With r2SCAN+rVV10, we obtain for CaZrBi (P4/nmm, tetragonal) an intraband plasma frequency of 2.59 eV, a root-mean-square Fermi velocity of 5.17 ×10⁵ m/s, a λ × ρ_0 of 38.1 ×10⁻¹⁶ Ω m², a smallest intraband plasma frequency of 0.46 eV, a largest principal plasma frequency of 3.16 eV and a ρ_0λ along the best axis of 25.6 ×10⁻¹⁶ Ω m².